Simulation summary

r²SCAN gives cubic Li<sub>2</sub>TbTl [Fm-3m, #225] (temperature: 300, doping: 20) (remark: 4f levels left out) an electron m*<sub>cond</sub> at n = 10²⁰ cm⁻³ and 300 K of 0.36 mₑ, a N<sub>v</sub>*K* for electrons (n = 10²⁰ cm⁻³, T = 300 K) of 11.0, a transport effective mass of holes for p = 10²⁰ cm⁻³ at room temperature of 0.33 mₑ and a N<sub>v</sub>*K* for holes (p = 10²⁰ cm⁻³, T = 300 K) of 4.1.

r²SCAN, averaged at 300 K gives CaN2Sn [R-3m] a ⟨m<sub>h</sub>*⟩ of 0.779 mₑ.

r²SCAN+D4 gives TiO(OH)2 [Amm2] a density ρ of 3.14 g/cc and an E<sub>hull</sub> (compound itself excluded from the hull) of 58 meV per atom.

Experiment gives AgBr (Fm-3m) a static permittivity of 12.2 (298 K, at 1 MHz). r²SCAN predicts that rock-salt silver monobromide [Fm-3m, #225] has a low-frequency dielectric constant of 12.4.